Computed values

KSbP2S6 (P21); r²SCAN+rVV10; formation energy -0.58 eV atom⁻¹